We ran OFR2 on VMn2Ge [P4/mmm] (+1.2% biaxial strain in the (100) plane) (remark: doubtful) and found that its magnetic moment is 0.25 μB/atom.